First-principles data

Q: What does DFT-r2SCAN give for a Zn atom (bonded to 4 O; 3.24 Å from the defect) at interstitial H (charge +1; as a hydroxyl; nearest metals Ga at 2.3 Å, Zn at 2.4 Å, Zn at 2.5 Å, Ga at 2.6 Å and Zn at 3.2 Å) in amorphous InGaZnO4 (cooled at 3 K/ps) (remark: not checked against measurements; a learned potential made the glass; without the cell's charged background, about 0.2 eV higher per unit of positive charge; with the core hole its sign may differ)?
A: The initial-state Zn 1s binding-energy shift (relative to its element's mean in the defect-free film) is -0.34 eV and the initial-state Zn 1s binding-energy shift (relative to the same atom without the defect) is 0.12 eV.